Computed values

compound  symmetry  system  functional  remark  result
TiTcSn4  I4/mcm  -  r²SCAN  -  shear modulus μ 73 GPa; E-modulus 177 GPa
PaRhAl5  P4/mmm  (001) surface  r²SCAN  -  γ_surf 1.63 J/m²
Nb3FeBi6O18  P1  -  r²SCAN  -  net spin moment 0.00 μB per atom
LiCaMgSiN3  C2/m  -  G0W0 from r2SCAN, before the exciton  -  calculated G0W0 band gap without excitonic effects 4.76 eV
MgLa3O  Pm-3m  -  r2SCAN+rVV10  -  shear modulus μ 35 GPa; E-modulus 89 GPa
CdAg2SiTe3S  Cm  -  r²SCAN  -  calculated Kane parameter E_p for the transition across the lowest direct bandgap 1.63 eV
TiHf2O6(210) surface  Pbcn  -  r²SCAN  -  γ_surf 1.44 J/m²
BeCdSi2Sb4  I-4  (101) surface  r²SCAN  may be polar  γ_surf 0.68 J/m²
Sc3IrB7  Cmcm  -  r²SCAN  -  shear modulus μ 185 GPa; E-modulus 428 GPa
antiperovskite AlLu3C  -  -  r²SCAN  -  ρ_calc 8.92 g/cm³; energy relative to competing phases -109 meV atom⁻¹; E_coh 5.42 eV atom⁻¹; N(E_F) 0.09 per eV per atom
WPb2O5  P2_1/c  -  a photodiode's simulation (drift-diffusion, with HSE06's gap and AMSET on r2SCAN's bands)  -  bandwidth (BW) as a photodiode 0.28 GHz; bandwidth-efficiency product (BEP) 0.28 GHz; photodiode saturation current density 34.5 A/cm²; QE at 248 nm 100 %
Zn4CdTe5  P3m1  -  r²SCAN  -  κ_L along the highest-κ direction at room temperature (r2SCAN, BTE) 7.28 W m⁻¹ K⁻¹; relative increase in r²SCAN κ_lat at room temperature on removing phonon-isotope scattering 3.29 %